Task: estimate the r2SCAN meta-GGA result for trigonal Ta5Nb (No. 164) (+0.75% [0001] uniaxial strain).
Answer: calculated VBM–CBM gap 0.00 eV

Q: What does r2SCAN meta-GGA give for orthorhombic TiAl2 (No. 65) (biaxial ε_∥ = +0.75%, (100) plane)?
A: The maximum first-shell bond length around aluminum is 2.907 Å and the (100) out-of-plane strain is -0.475 %.

As measured, unstrained CoFe (phase not stated) has a band gap of 0 eV (metallic, no gap).
Q: What does HSEsol give for B2 CoFe (No. 221) (biaxial ε_∥ = +4.5%, (110) plane)?
A: The calculated VBM–CBM gap is 0.00 eV.

Q: What does rVV10 give for trigonal RhC6N6H3 (No. 162) (remark: doubtful: it relaxed to a cell whose proportions differ from the given one's by over 8%)?
A: The directional harmonic mean hole mass ⟨1/m_h*⟩⁻¹ is 3.011 m₀.

Q: What does r2SCAN meta-GGA give for monoclinic SrAg2SnS3Se (No. 4)?
A: The directional harmonic mean hole mass ⟨1/m_h*⟩⁻¹ is 0.417 m₀, the median energy of optical transitions is 5.294 eV and the total energy with respect to the P1-ordered phase is -0.812 meV atom⁻¹.

Q: What does HSE06 hybrid DFT give for tetragonal AgSc4AlSe8 (No. 111) (+2.4% [100] uniaxial strain)?
A: The calculated VBM–CBM gap is 2.60 eV.

Task: estimate the EV93 result for tetragonal BeCdGe2As4 (No. 82).
Answer: electron band mass 0.23 m₀

Task: estimate the PBEsol+DMFT result for rhombohedral V2WMo2 (No. 166).
Answer: maximum dynamically screened moment of a d shell in the paramagnetic state 0.135 μ_B, highest instantaneous on-site magnetic moment of the d electrons 1.820 μ_B and quasiparticle mass renormalization 1.158